| Compound | Space group | System | Method | ⁹¹Zr quadrupole coupling constant C_Q [MHz] | Local spin population from Voronoi analysis [electrons] |
|---|---|---|---|---|---|
| ordered Hf0.5Zr0.5O2 | Pc | pair made of C incorporated on the O sublattice and Sc incorporated on the Hf sublattice, polar orthorhombic phase, Hf and Zr in alternate (001) planes, charge +2, spin 1/2, on the O site with 1 Hf and 2 Zr at a mean 2.11 Å, about C1 symmetry, nucleus: Zr with 6 O at 2.02 to 2.35 Å and 1 C at 2.22 Å, 2.22 Å from the atom with the most spin | DD-PBE0 on HSE06 geometries | 70.3 | 0.102 |